Calculated properties

At the r2SCAN meta-GGA level, interstitial H next to interstitial O in InGaZnO4 (P2/m) (Ga and Zn ordered in rows, charge +1, on the O site with 1 Ga at 1.94 Å and 3 In at 2.21 to 2.23 Å) (remark: such values missed their lab check, which had only other elements) shows an initial-state Ga 2p binding-energy shift from the perfect crystal (one atom 1.8 Å from the defect's centre) of 0.59 eV, an initial-state In 3d binding-energy shift from the perfect crystal (one atom 2.6 Å from the defect's centre) of 0.42 eV, an initial-state Ga 2p binding-energy shift from the perfect crystal (one atom 2.9 Å from the defect's centre) of 0.60 eV, an initial-state In 3d binding-energy shift from the perfect crystal (one atom 3.0 Å from the defect's centre) of 0.21 eV, an initial-state In 3d binding-energy shift from the perfect crystal (one atom 3.2 Å from the defect's centre) of 0.26 eV and an initial-state Zn 2p binding-energy shift from the perfect crystal (one atom 3.2 Å from the defect's centre) of 0.64 eV.
At the r2SCAN meta-GGA level, interstitial H next to interstitial H in beta-Ga2O3 (C2/m) (charge 0) (remark: such values missed their lab check, which had only other elements) shows an initial-state Ga 2p binding-energy shift from the perfect crystal (mean over 2 atoms 2.0 Å from the defect's centre) of 0.05 eV, an initial-state Ga 2p binding-energy shift from the perfect crystal (mean over 3 atoms 2.8 Å from the defect's centre) of 0.07 eV, an initial-state Ga 2p binding-energy shift from the perfect crystal (one atom 2.9 Å from the defect's centre) of 0.06 eV, an initial-state Ga 2p binding-energy shift from the perfect crystal (one atom 3.2 Å from the defect's centre) of 0.05 eV and an initial-state Ga 2p binding-energy shift from the perfect crystal (one atom 4.3 Å from the defect's centre) of -0.09 eV.